Compound; System; Method; Remark; Bader charge of C (with the core hole, counting its charge) [e]; Adsorbate's gain of Bader electrons with the core hole (which overstates the charge transfer)
non-crystalline HfO₂ carrying 6.7 fluorine atoms per nm² of surface; "C atom (bonded to O and 2 C; one of 2 alike) of intact adsorbed acetylacetone (enol), areal coverage of 0.84 per square nanometer"; r2SCAN on r2SCAN+rVV10 geometries; "one small patch, and a learned potential made the glass; the surface is metastable, as it has a lower form; less sure, as electrons probably drifted into a level that the hole pulls down"; -0.47; 0.20